Simulation summary

We ran r²SCAN on Eu4In2N in I41/amd and found that its G is 29 GPa and its elastic modulus is 70 GPa.
When rhombohedral Hf₂CuAl₃ in R3̄m is calculated with r²SCAN, the G is 97 GPa and the elastic modulus is 234 GPa.
When Zr4NbNi4P4 in I4/m is calculated with r²SCAN, the G is 101 GPa and the elastic modulus is 258 GPa.
We ran r2SCAN+rVV10 on hexagonal ordered InTe₀.₅Se₀.₅ in P6̄m2 and found that its G is 14 GPa and its elastic modulus is 36 GPa.
We ran r2SCAN+rVV10 on orthorhombic Cd₃BeS₄ in Pmn2₁ and found that its G is 23 GPa and its elastic modulus is 63 GPa.
We ran r2SCAN+rVV10 on monoclinic Ga₃AsTeSe₂ in Cm and found that its G is 28 GPa and its elastic modulus is 71 GPa.
We ran r2SCAN+rVV10 on rhombohedral Bi₃O₃S in R3̄ and found that its G is 29 GPa and its elastic modulus is 70 GPa.
We ran r²SCAN on B-ditantalum pentoxide in C2/c and found that its G is 78 GPa and its elastic modulus is 197 GPa. Experiment gives Ta2O5 (phase not stated) a shear modulus of 58 GPa (effective C44 of textured sputtered film, surface acoustic waves) and a Young's modulus of 140 GPa (deposited film).
When triclinic La₇LuInAl₇O₂₄ in P1 is calculated with r²SCAN, the G is 111 GPa and the elastic modulus is 279 GPa.
We ran r²SCAN on Sr6TaO8 in Fm-3m and found that its G is 51 GPa and its elastic modulus is 128 GPa.
We ran r2SCAN+U+rVV10 on schafarzikite-type NiSb₂O₄ and found that its G is 20 GPa and its elastic modulus is 54 GPa.
We ran r²SCAN on Cu3(PO4)2 in P-1 and found that its G is 48 GPa and its elastic modulus is 119 GPa.
We ran r²SCAN on monoclinic NiVO₄ in C2/m and found that its G is 59 GPa and its elastic modulus is 156 GPa.
We ran r²SCAN on rhombohedral NiCo₃Sb₃S₅ in R3 and found that its G is 56 GPa and its elastic modulus is 142 GPa.
We ran r²SCAN on ZnGa4P4S in R3m and found that its G is 53 GPa and its elastic modulus is 132 GPa.
When orthorhombic SrRhBi in Pnma is calculated with r²SCAN, the G is 27 GPa and the elastic modulus is 73 GPa.